DFT results

Crystal  System  Method  Mo 3d5/2 core-level binding energy relative to E_F (calibrated against one experimental peak) [eV]  ΔBE(Mo 3d5/2) vs. the substrate peak [eV]  Initial-state component of the Mo 3d5/2 binding energy shift with respect to the substrate line [eV]  ΔBE_final(Mo 3d5/2) vs. substrate peak [eV]
Mo(110) with one threefold-site O atom per two top-layer Mo atoms (2×1 periodicity)  surface Mo atom (bonded to O and 10 Mo, and to Cl of the adsorbate; 1.1 Å below the adsorbate-free surface's top heavy atom; one of 2 alike) beside adsorbed atomic Cl, surface coverage 0.89 nm⁻²  r2SCAN ΔSCF on r2SCAN+rVV10 geometries  228.09  0.19  0.34  -0.15